{"compound": "thortveitite-type copper diarsenate", "method": "r2SCAN+U", "theoretical Kane energy E_P of the lowest direct interband transition [eV]": 0.01, "theoretical absorption onset offset E_onset − E_g [eV]": 0.13, "birefringence at a wavelength of 589 nm": 0.277, "n(589 nm)": 2.10}
{"compound": "K3GaF6 (tripotassium hexafluorogallate)", "space_group": "Fm-3m", "method": "r²SCAN", "theoretical Kane energy E_P of the lowest direct interband transition [eV]": 0.00}
{"compound": "Cd2Sn2AsP3", "space_group": "C2", "method": "r²SCAN", "theoretical Kane energy E_P of the lowest direct interband transition [eV]": 3.95}
{"compound": "LiSiBO4", "space_group": "I-4", "system": "gap: HSE06, wavelength: 589, thickness: 500", "method": "r2SCAN+rVV10", "theoretical Kane energy E_P of the lowest direct interband transition [eV]": 2.65}
{"compound": "ordered MgTe0.5Se0.5", "space_group": "P-4m2", "method": "r2SCAN+rVV10", "theoretical Kane energy E_P of the lowest direct interband transition [eV]": 2.11}
{"compound": "Cu2BeSiTe4", "space_group": "I-42m", "method": "r²SCAN", "theoretical Kane energy E_P of the lowest direct interband transition [eV]": 1.68}
{"compound": "Mn2In2O7", "space_group": "Fd-3m", "method": "r2SCAN+rVV10", "theoretical Kane energy E_P of the lowest direct interband transition [eV]": 0.78}
{"compound": "VO", "space_group": "Pmmn", "system": "gap: HSE06, wavelength: 589, thickness: 500", "method": "r2SCAN+U", "theoretical Kane energy E_P of the lowest direct interband transition [eV]": 0.00}
{"compound": "Na2MgSnTe4", "space_group": "C2", "method": "r2SCAN+rVV10", "theoretical Kane energy E_P of the lowest direct interband transition [eV]": 1.12}
{"compound": "SrZn7O8", "space_group": "P3m1", "system": "gap: HSE06, wavelength: 532, thickness: 500", "method": "r²SCAN", "theoretical Kane energy E_P of the lowest direct interband transition [eV]": 4.80}
{"compound": "La2Zr2O5Se2", "space_group": "I4/mmm", "method": "r²SCAN", "theoretical Kane energy E_P of the lowest direct interband transition [eV]": 0.04}
{"compound": "TbVO3", "space_group": "Pnma", "method": "r2SCAN+U", "remark": "4f levels left out", "theoretical Kane energy E_P of the lowest direct interband transition [eV]": 0.00, "theoretical absorption onset offset E_onset − E_g [eV]": 0.23, "birefringence at a wavelength of 589 nm": 0.800, "n(589 nm)": 2.12}
{"compound": "chalcopyrite copper aluminium disulphide", "method": "r²SCAN", "theoretical Kane energy E_P of the lowest direct interband transition [eV]": 1.27}
{"compound": "dolomite-type MgSn(BO3)2", "method": "r²SCAN", "theoretical Kane energy E_P of the lowest direct interband transition [eV]": 2.31}
{"compound": "Mn3WO6", "space_group": "R-3", "method": "r2SCAN+U", "theoretical Kane energy E_P of the lowest direct interband transition [eV]": 0.00, "theoretical absorption onset offset E_onset − E_g [eV]": 0.24, "birefringence at a wavelength of 589 nm": 0.230, "n(589 nm)": 2.86}
{"compound": "Ta2O5 (ditantalum pentoxide)", "space_group": "Pmmn", "system": "gap: HSE06, wavelength: 589, thickness: 500", "method": "r²SCAN", "theoretical Kane energy E_P of the lowest direct interband transition [eV]": 0.00}